Crystal  Symmetry  Method  θ_D from elastic constants [K]
orthorhombic AuGa2La  Cmcm  GGA-PBEsol  265.6